DFT-PBEsol gives zinc-blende ZnSe (F-43m) a frequency of the highest optical mode at Γ in the computed cell of 215.3 cm-1.

LDA (VWN) gives AgIn (Pmma) a density of states N(E) averaged over approximately E_F ± 0.2 eV of 0.284 states/eV per atom and an average v_F of 9.034 10⁵ m/s.

DFT-PBEsol gives CdGaSbS (R3m) a formation energy per atom of -0.36 eV atom⁻¹.

hybrid DFT (HSE06) predicts that SrZn2F6 (P-31m) (-1% strain applied along the [1-100] axis) has a computed direct gap E_g,dir of 7.348 eV.